First-principles data

Q: What does HSE give for trigonal GaAl₃As₃Sb (P3m1, no. 156) (under biaxial strain of +2.4% in the (0001) plane)?
A: The computed smallest valence-to-conduction band gap at the same k-point is 0.730 eV, the total energy per atom referenced to zero strain is 13.08 meV/atom and the mean in-plane stress (negative in compression) is 3.430 GPa.

Q: What does HSE give for tetragonal Be₂SnGeP₄ (I-4, no. 82) (under biaxial strain of -1% in the (001) plane)?
A: The computed smallest valence-to-conduction band gap at the same k-point is 1.842 eV, the total energy per atom referenced to zero strain is 1.944 meV/atom and the mean in-plane stress (negative in compression) is -1.702 GPa.